Cu (Fm-3m) by GFN1-xTB (tight binding) → Voigt–Reuss–Hill shear modulus 20.13 GPa, E_VRH 55.26 GPa, elastic modulus C11 89.12 GPa, elastic modulus C12 63.75 GPa, elastic modulus C44 27.44 GPa, polycrystalline Poisson's ratio ν (Hill average) 0.372 [experimental value: shear modulus 44.1 GPa (polycrystal, 298 K, annealed), Young's modulus 123 GPa (approximate value), C11 169 GPa (fcc), C12 121.4 GPa (fcc), C44 75.4 GPa (fcc), Poisson's ratio 0.34 (fcc, 293 K)]